Calculated properties

* Ni4CrSe8 (space group F-43m, no. 216): HSE06 hybrid DFT (remark: not the ground state) average DOS within approximately ±0.4 eV of the Fermi level 0.321 states/eV per atom, spin polarisation near the Fermi level 99.80 %, maximum local spin moment 3.488 μB
* Sn6S5 (space group C2/m, no. 12), uniaxial strain ∥ [001]: +0.8%: MVS average DOS within approximately ±0.4 eV of the Fermi level 0.262 states/eV per atom
* NbVPt14 (space group Imm2, no. 44): GGA-PBEsol average DOS within approximately ±0.4 eV of the Fermi level 1.212 states/eV per atom, spin polarisation near the Fermi level 6.29 %, maximum local spin moment 0.556 μB
* Y4PtNi3 (space group I4/mmm, no. 139): HSE06 hybrid DFT average DOS within approximately ±0.4 eV of the Fermi level 0.523 states/eV per atom
* ScTaPd6 (space group Cmmm, no. 65): optPBE-vdW average DOS within approximately ±0.4 eV of the Fermi level 0.531 states/eV per atom
* Sc2HfZr3Zn6 (space group I4mm), -2% biaxial strain in the (001) plane: HISS average DOS within approximately ±0.4 eV of the Fermi level 0.469 states/eV per atom
* Ti2TaMoC3 (space group P-1), -0.5% biaxial strain in the (010) plane: GGA-PBEsol average DOS within approximately ±0.4 eV of the Fermi level 0.424 states/eV per atom, strain energy 0.822 meV atom⁻¹, avg. in-plane stress (+ = tension) -2.328 GPa
* LiZrIrSn (space group P42/mmc, no. 131): GGA-PBEsol average DOS within approximately ±0.4 eV of the Fermi level 0.423 states/eV per atom, ΔE vs. F-43m order 284.8 meV atom⁻¹
* AgSn2InTe4 (space group Cmmm, no. 65): GGA-PBEsol average DOS within approximately ±0.4 eV of the Fermi level 0.347 states/eV per atom, ΔE vs. P2/m order 1.421 meV atom⁻¹
* Sr2PtAuGa12 (space group I4/mmm), +2% biaxial strain in the (100) plane: HISS average DOS within approximately ±0.4 eV of the Fermi level 0.229 states/eV per atom, strain energy 6.043 meV atom⁻¹, avg. in-plane stress (+ = tension) 2.411 GPa
* Al4Zr2C5 (space group R-3m), +0.5% uniaxial strain along [1-100]: r2SCAN meta-GGA average DOS within approximately ±0.4 eV of the Fermi level 0.152 states/eV per atom, strain energy 0.317 meV atom⁻¹, uniaxial stress σ (positive in tension) 1.733 GPa
* Au2SnSb (space group Pmc21, no. 26): HSE06 hybrid DFT average DOS within approximately ±0.4 eV of the Fermi level 0.385 states/eV per atom